First-principles data

According to MACE-MPA-0 (machine-learned potential), a C-on-N substitution in tetragonal ZrTa<sub>2</sub>N (P4/nmm, no. 129) (1 in 8) has a substitution energy E<sub>sub</sub> of 1.45 eV.

At the MS-B86bl level, neutral Ag on the Pd site in tetragonal Pd<sub>2</sub>AgZn (P4/mmm, no. 123) (32-atom cell, from the pure elements) (remark: doubtful: it includes the strain energy of another functional's geometry) shows an E<sub>f</sub> of 0.46 eV.

At the DFT-HSE06 level, a (010) slab of orthorhombic Na<sub>3</sub>BrI<sub>2</sub> (Immm, no. 71) (9.4 Å film) shows a calculated min. direct gap of 4.557 eV.

At the PET-OMat-S (machine-learned potential) level, a Hg-on-Cd substitution (site 4 of 4) in monoclinic Cd<sub>4</sub>Zn<sub>4</sub>SSe<sub>7</sub> (Pm, no. 6) (1 in 8) shows a substitution energy E<sub>sub</sub> of 0.89 eV.

According to mTASK, the (110) surface of MgHfZrAg (P4mm) (11.1 Å film) has a work function φ of 3.20 eV.

According to MACE-MPA-0+D3(BJ) (machine-learned potential), orthorhombic Cd<sub>2</sub>Zn<sub>3</sub>S<sub>4</sub>Se (Imm2, no. 44) (remark: without LO-TO splitting) has a highest Γ-point phonon frequency of 314 cm⁻¹.

According to DFT-r2SCAN, a (001) slab of tetragonal Sc<sub>2</sub>BiO (P4/nmm, no. 129) (8.3 Å film) has a work function φ of 3.17 eV.

At the DFT-PBEsol level, trigonal RbLiGeF<sub>6</sub> (P312, no. 149) shows a lowest q = 0 optical phonon frequency ν<sub>opt</sub> (minus sign if imaginary) of 64.44 cm⁻¹.

At the PET-MAD-S 1.6 (machine-learned potential) level, a Li-on-Pt substitution (next to 3 Pt and 3 Te) in monoclinic Pt<sub>2</sub>Te<sub>3</sub> (C2/m, no. 12) (1 in 12) (remark: doubtful: it includes the strain energy of another functional's geometry) shows a substitution energy E<sub>sub</sub> of 0.44 eV.

At the DFT-r2SCAN level, neutral Sc on the Mg site (next to 8 Mg and 4 Sc) in tetragonal Mg<sub>5</sub>Sc<sub>4</sub> (I4/mmm, no. 139) (27-atom cell) shows an average outward breathing displacement of the defect's nearest neighbours of 0.018 Å and a largest host-atom relaxation distance of 0.034 Å.

At the r2SCAN+rVV10 level, Ir substituting for Pt (next to 4 Pt and 8 W) in WPt (Amm2) (1 in 18) shows a mean density of states in a window of roughly ±0.4 eV centred on E<sub>F</sub> of 0.544 states/eV per atom.

According to SevenNet-0 (machine-learned potential), monoclinic magnesium pyrovanadate (Mg<sub>2</sub>V<sub>2</sub>O<sub>7</sub>) (C2/m, no. 12) has a bulk modulus K of 96 GPa.